Computed values

According to DFT (PBEsol), 10H-CSi (P3m1) (under biaxial strain of +3.6% in the (0001) plane) has an a-axis lattice constant of 3.189 angstrom, a c of 25.00 angstrom, a crystallographic density Dx of 3.023 g/cc, a ⟨dNN⟩ of 1.897 angstrom, a shortest C–neighbor distance in the first coordination shell of 1.894 angstrom and a d_max from C to its first coordination shell of 1.940 angstrom. When unstrained CSi (10H, P3m1) is measured, a = 3.08, c = 25.18 Å. When unstrained CSi (6H, P63mc) is measured, the density is 3210 kg/m³ (300 K).
According to PBE+D3(BJ), ReS4Ta (P-6m2) has a magnetization M of 0.04 μ_B/atom.
At the DFT (PBEsol) level, Cr2SbTe (P-6m2) shows a N(E) within ~0.2 eV of EF of 0.578 states/eV per atom, a ⟨vF⟩ of 4.162 10⁵ m/s, a DOS spin polarization near EF of 29.12 % and a maximum local spin moment of 2.909 μ_B.
At the DFT (r2SCAN) level, BaGe3O9Sr2 (P4/mmm) (+4.5% (110) biaxial strain, out-of-plane dimension fixed) shows a N(E) within ~0.4 eV of EF of 0.206 states/eV per atom, an energy relative to the unstrained structure of 55.96 meV atom⁻¹ and an average of the two in-plane principal stresses (tension taken as positive) of 16.05 GPa.